{"formula": "NiIrTi2Ge2", "sg": "No. 31", "xc": "PET-OMat-S (machine-learned potential)", "remark": "without LO-TO splitting", "highest Γ-point phonon frequency [cm⁻¹]": 295}
{"formula": "Ru2Si", "sg": "No. 62", "case": "point defect V_{Ru}⁰ (site 2 of 2), Ru-rich limit, 24-atom supercell", "xc": "PW91", "remark": "doubtful: it includes the strain energy of another functional's geometry", "defect formation enthalpy ΔHf [eV]": 1.28}
{"formula": "ZrHfBa2O6", "sg": "No. 123", "case": "point defect F_{O} (next to 1 Hf and 1 Zr), with 8.33% fluorine", "xc": "r2SCAN+D3(BJ)", "remark": "doubtful", "total magnetic moment per cell [Bohr magnetons]": 0.281, "maximum atom-resolved spin moment [Bohr magnetons]": 0.036}
{"formula": "hcp Re (11-20) surface", "case": "film thickness 8.3 Å", "xc": "EAM (force field)", "surface energy γ [J m-2]": 2.94}
{"formula": "AlIn2Sb3 (11-20) surface", "sg": "No. 156", "case": "film thickness 9.0 Å", "xc": "DFT (LDA)", "ionization energy [eV]": 4.87}
{"formula": "TaTi2C3", "sg": "Immm", "case": "(010) surface, 6.6 Å film", "xc": "DFT-PBE", "computed energy gap [eV]": 0.00}
{"formula": "CsLi2Cl3", "sg": "Cmcm", "case": "(110) surface, 7.3 Å film", "xc": "MACE-MPA-0+D3(BJ) (machine-learned potential)", "surface energy γ [J m-2]": 0.23}
{"formula": "YbBaPBr (11-20) surface", "sg": "No. 160", "case": "film thickness 4.4 Å", "xc": "DFT-PBE", "surface energy γ [J m-2]": 0.48}
{"formula": "CdSbS2Br", "sg": "No. 12", "case": "point defect Na_{Cd} (next to 4 Br and 2 S), 1 out of 6", "xc": "WC", "remark": "doubtful: it includes the strain energy of another functional's geometry", "substitution energy [eV]": -0.14}
{"formula": "CrAuO2", "sg": "No. 12", "case": "point defect V_{Cr}⁰, 32-atom supercell", "xc": "DFT (LDA)", "average nearest-neighbor outward relaxation at the defect site [angstrom]": 0.172, "maximum change in position of a host atom [angstrom]": 0.195}
{"formula": "In3NPAs (11-20) surface", "sg": "No. 156", "case": "film thickness 7.9 Å", "xc": "DFT (LDA)", "ionization energy [eV]": 5.30}
{"formula": "SnSi2Ge3", "sg": "No. 8", "case": "point defect Sn_{i}⁰, 36-atom supercell", "xc": "DFT-PBE", "computed energy separation between the highest filled and lowest empty states [eV]": 0.000}
{"formula": "white tin (Sn)", "case": "(100) facet, film thickness 14.6 Å", "xc": "DFT (LDA)", "near-Fermi-level density of states (DOS, window half-width ≈ 0.2 eV) [states/eV per atom]": 0.579}
{"formula": "TaYSe6", "sg": "No. 6", "case": "2D sheet, 2L", "xc": "DFT (LDA)", "near-Fermi-level density of states (DOS, window half-width ≈ 0.2 eV) [states/eV per atom]": 0.245}
{"formula": "KAg2SbS4", "sg": "I-42m", "case": "Cd substituting for Ag, 1 in 8", "xc": "DFT-HSE06", "maximum atom-resolved spin moment [Bohr magnetons]": 0.025}
{"formula": "CoAgO2 (11-20) surface", "sg": "No. 166", "case": "film thickness 5.7 Å", "xc": "DFT-r2SCAN", "electron affinity χ [eV]": 4.21}